Calculated properties

At the HSE06 hybrid DFT level, a rhodium atom occupying a hafnium lattice site in HZO [Pc, monoclinic] (polar orthorhombic phase, Hf and Zr in alternate (001) planes, charge +1, spin 1, about C1 symmetry, nucleus: O with 1 Rh at 1.96 Å and 2 Zr at 2.06 to 2.21 Å, 1.96 Å from the atom with the most spin) shows an a_iso(¹⁷O) of -6.20 MHz, an electron–nuclear dipolar coupling constant T for ¹⁷O (A∥ = A_iso + 2T) of -4.86 MHz, a C_Q(¹⁷O) of -7.52 MHz, an asymmetry of the EFG tensor of 0.50, a ∫(ρ↑ − ρ↓) dV over the atom's Voronoi cell of 0.041 electrons and a s-projected spin magnetization within the atom's PAW sphere of 0.002 electrons.

According to PBEsol on HSE06 geometries, a cadmium atom occupying a tin lattice site in rutile stannic oxide (charge +1, spin 3/2, about C1 symmetry, nucleus: O with 2 Sn at 2.02 to 2.06 Å and 1 Cd at 2.14 Å, 2.76 Å from the atom with the most spin) (remark: another electronic state than HSE06's) has an a_iso(¹⁷O) of -9.29 MHz, an electron–nuclear dipolar coupling constant T for ¹⁷O (A∥ = A_iso + 2T) of -10.4 MHz, a C_Q(¹⁷O) of 7.67 MHz and a ∫(ρ↑ − ρ↓) dV over the atom's Voronoi cell of 0.225 electrons.

At the DD-PBE0 on HSE06 geometries level, an oxygen–silicon divacancy in zircon (ZrSiO4) (charge -1, spin 1/2, about C1 symmetry, nucleus: O with 1 Si at 1.62 Å and 2 Zr at 2.27 to 2.28 Å, 2.23 Å from the atom with the most spin) (remark: this charge is never the stable one) shows an a_iso(¹⁷O) of -74.9 MHz, an electron–nuclear dipolar coupling constant T for ¹⁷O (A∥ = A_iso + 2T) of -13.3 MHz, a C_Q(¹⁷O) of -3.83 MHz and a ∫(ρ↑ − ρ↓) dV over the atom's Voronoi cell of 0.080 electrons.

At the PBEsol on HSE06 geometries level, Ba on Hf's site next to Ba on Hf's site in monoclinic HfO2 [P21/c] (charge -1, spin 1/2, about C1 symmetry, nucleus: O with 1 O at 2.01 Å and 3 Hf at 2.07 to 2.28 Å, 2.01 Å from the atom with the most spin) (remark: this charge is never the stable one) shows an a_iso(¹⁷O) of -72.4 MHz, an electron–nuclear dipolar coupling constant T for ¹⁷O (A∥ = A_iso + 2T) of -65.1 MHz, a C_Q(¹⁷O) of -5.84 MHz and a ∫(ρ↑ − ρ↓) dV over the atom's Voronoi cell of 0.416 electrons.

At the DD-PBE0 on HSE06 geometries level, a molybdenum atom occupying a zinc lattice site in wurtzite zinc(II) oxide [P6_3mc, hexagonal] (charge +3, spin 1/2, about Cs symmetry, nucleus: O with 1 Mo at 1.96 Å and 3 Zn at 2.09 to 2.13 Å, 1.96 Å from the atom with the most spin) shows an a_iso(¹⁷O) of -1.96 MHz, an electron–nuclear dipolar coupling constant T for ¹⁷O (A∥ = A_iso + 2T) of -10.2 MHz, a C_Q(¹⁷O) of 1.60 MHz and a ∫(ρ↑ − ρ↓) dV over the atom's Voronoi cell of 0.059 electrons.

At the HSE06 hybrid DFT level, a ruthenium atom occupying a zirconium lattice site in monoclinic zirconium dioxide [P2_1/c, monoclinic] (charge +2, spin 1, about C1 symmetry, nucleus: O with 1 Ru at 2.01 Å and 3 Zr at 2.21 to 2.34 Å, 2.01 Å from the atom with the most spin) (remark: the ground state is unsure) shows an a_iso(¹⁷O) of -2.84 MHz, an electron–nuclear dipolar coupling constant T for ¹⁷O (A∥ = A_iso + 2T) of 4.74 MHz, a C_Q(¹⁷O) of -6.88 MHz, an asymmetry of the EFG tensor of 0.18, a ∫(ρ↑ − ρ↓) dV over the atom's Voronoi cell of 0.046 electrons and a s-projected spin magnetization within the atom's PAW sphere of 0.001 electrons.

According to r2SCAN on HSE06 geometries, a pair made of a lanthanum atom occupying a hafnium lattice site and a silicon antisite on the hafnium site in hafnium orthosilicate [I4_1/amd, tetragonal] (charge -2, spin 1/2, about C1 symmetry, nucleus: O with 2 Si at 1.64 to 1.71 Å and 1 La at 2.46 Å, 1.71 Å from the atom with the most spin) (remark: in a test radical the isotropic part was over 25% off the all-electron value) has an a_iso(¹⁷O) of -58.9 MHz and an electron–nuclear dipolar coupling constant T for ¹⁷O (A∥ = A_iso + 2T) of -5.75 MHz.

At the PBEsol on HSE06 geometries level, a pair made of a hafnium atom occupying an aluminum lattice site and an oxygen self-interstitial in α-aluminum oxide [R-3c, rhombohedral] (charge +2, spin 1/2, about C1 symmetry, nucleus: O with 4 Al at 1.88 to 2.08 Å and 1 O at 2.16 Å, 2.16 Å from the atom with the most spin) shows an a_iso(¹⁷O) of -26.1 MHz, an electron–nuclear dipolar coupling constant T for ¹⁷O (A∥ = A_iso + 2T) of -38.2 MHz, a C_Q(¹⁷O) of -1.49 MHz and a ∫(ρ↑ − ρ↓) dV over the atom's Voronoi cell of 0.234 electrons.

At the r2SCAN on HSE06 geometries level, Sn on Si's site next to interstitial Cu in α-quartz SiO2 [P3221] (charge 0, spin 1/2, about C1 symmetry, nucleus: O with 2 Si at 1.61 to 1.62 Å, 3.2 Å from the atom with the most spin) (remark: this charge is never the stable one; in a test radical the isotropic part was over 25% off the all-electron value) shows an a_iso(¹⁷O) of -37.7 MHz and an electron–nuclear dipolar coupling constant T for ¹⁷O (A∥ = A_iso + 2T) of -4.03 MHz.

According to DD-PBE0 on HSE06 geometries, Li on Mg's site next to Sc on Mg's site in MgO [Fm-3m] (charge +1, spin 1/2, about Cs symmetry, nucleus: O with 6 Mg at 2.08 to 2.13 Å, 2.94 Å from the atom with the most spin, mean of 2 alike) (remark: HSE06, which gave the structure, may spread the hole too far) has an a_iso(¹⁷O) of -1.78 MHz, an electron–nuclear dipolar coupling constant T for ¹⁷O (A∥ = A_iso + 2T) of -4.40 MHz, a C_Q(¹⁷O) of -0.68 MHz and a ∫(ρ↑ − ρ↓) dV over the atom's Voronoi cell of 0.023 electrons.

According to r2SCAN on HSE06 geometries, a pair made of a nitrogen atom occupying an oxygen lattice site and a gallium self-interstitial in monoclinic gallium(III) oxide (charge +1, spin 1/2, on the O site with 3 Ga at a mean 1.87 Å, about Cs symmetry, nucleus: O with 3 Ga at 1.83 to 1.85 Å, 1.85 Å from the atom with the most spin) (remark: this charge is never the stable one; in a test radical the isotropic part was over 25% off the all-electron value) has an a_iso(¹⁷O) of -96.2 MHz and an electron–nuclear dipolar coupling constant T for ¹⁷O (A∥ = A_iso + 2T) of -8.31 MHz.

At the r2SCAN on HSE06 geometries level, a pair made of a lithium atom occupying a zinc lattice site and a fluorine interstitial defect in IGZO [P2/m, monoclinic] (Ga and Zn ordered in rows, charge +1, spin 3/2, about C1 symmetry, nucleus: O with 2 Ga at 1.83 to 2.05 Å and 1 Zn at 2.21 Å, with the most spin) (remark: in a test radical the isotropic part was over 25% off the all-electron value) shows an a_iso(¹⁷O) of -26.4 MHz and an electron–nuclear dipolar coupling constant T for ¹⁷O (A∥ = A_iso + 2T) of -29.9 MHz.

According to r2SCAN on HSE06 geometries, a gallium atom occupying a germanium lattice site in rutile germania (charge 0, spin 1/2, about Cs symmetry, nucleus: O with 2 Ge at 1.97 to 2.00 Å and 1 Ga at 2.06 Å, with the most spin) (remark: in a test radical the isotropic part was over 25% off the all-electron value) has an a_iso(¹⁷O) of -54.4 MHz and an electron–nuclear dipolar coupling constant T for ¹⁷O (A∥ = A_iso + 2T) of -70.7 MHz.

According to PBEsol on HSE06 geometries, a pair made of a hafnium atom occupying a lanthanum lattice site and an oxygen self-interstitial in hexagonal lanthana (charge 0, spin 1/2, about Cs symmetry, nucleus: O with 1 Hf at 2.02 Å, 1 O at 2.13 Å and 2 La at 2.47 Å, part of the defect, 2.13 Å from the atom with the most spin) (remark: this charge is never the stable one) has an a_iso(¹⁷O) of -53.0 MHz, an electron–nuclear dipolar coupling constant T for ¹⁷O (A∥ = A_iso + 2T) of -65.8 MHz, a C_Q(¹⁷O) of -7.25 MHz and a ∫(ρ↑ − ρ↓) dV over the atom's Voronoi cell of 0.432 electrons.

According to PBEsol on HSE06 geometries, a vanadium atom occupying a titanium lattice site in anatase (titania) (charge 0, spin 1/2, about Cs symmetry, nucleus: O with 1 V at 1.87 Å and 2 Ti at 1.97 to 1.98 Å, 1.87 Å from the atom with the most spin) has an a_iso(¹⁷O) of 2.46 MHz, an electron–nuclear dipolar coupling constant T for ¹⁷O (A∥ = A_iso + 2T) of -3.08 MHz, a C_Q(¹⁷O) of 0.52 MHz and a ∫(ρ↑ − ρ↓) dV over the atom's Voronoi cell of -0.006 electrons.

According to HSE06 hybrid DFT, a manganese atom occupying a titanium lattice site in tetragonal STO (charge -1, spin 2, about C1 symmetry, nucleus: O with 1 Ti at 1.88 Å, 1 Mn at 1.98 Å and 4 Sr at 2.67 to 2.83 Å, 1.98 Å from the atom with the most spin) (remark: some of the distortion may be the host's own) has an a_iso(¹⁷O) of -2.45 MHz, an electron–nuclear dipolar coupling constant T for ¹⁷O (A∥ = A_iso + 2T) of 0.49 MHz, a C_Q(¹⁷O) of -2.34 MHz, an asymmetry of the EFG tensor of 0.09, a ∫(ρ↑ − ρ↓) dV over the atom's Voronoi cell of 0.020 electrons and a s-projected spin magnetization within the atom's PAW sphere of 0.001 electrons.